{"formula": "Lu5GaS9", "sg": "P-1", "case": "Mg on Lu's site, site 2i at 0.25 0.49 0.01, in the growth that favours it most", "xc": "r2SCAN with HSE06 band edges", "remark": "further charges may be stable", "formation energy with Fermi level at valence band top (charge +1) [eV]": 1.79, "formation energy with Fermi level at valence band top (charge 0) [eV]": 1.51, "formation energy with Fermi level at valence band top (charge -1) [eV]": 1.83}
{"formula": "Cu2CdSiTeSe3", "sg": "Cm", "case": "Cu vacancy (V_{Cu}), in the growth that favours it most", "xc": "r2SCAN with HSE06 band edges", "formation energy with Fermi level at valence band top (charge 0) [eV]": 0.74, "formation energy with Fermi level at valence band top (charge -1) [eV]": 0.80}
{"formula": "CuIn2PS2", "sg": "I-4m2", "case": "F incorporated on the S sublattice (F_{S}), in the growth that favours it most", "xc": "r2SCAN with HSE06 band edges", "remark": "further charges may be stable", "formation energy with Fermi level at valence band top (charge +1) [eV]": 0.33, "formation energy with Fermi level at valence band top (charge -1) [eV]": 2.68}
{"formula": "Sr2TbAlSe5", "sg": "Cmc21", "case": "Sr antisite on the Tb site (Sr_{Tb}), in the growth that favours it most", "xc": "r2SCAN+rVV10 with HSE06 band edges", "remark": "further charges may be stable", "formation energy with Fermi level at valence band top (charge +1) [eV]": 1.85, "formation energy with Fermi level at valence band top (charge 0) [eV]": 1.33, "formation energy with Fermi level at valence band top (charge -1) [eV]": 1.71}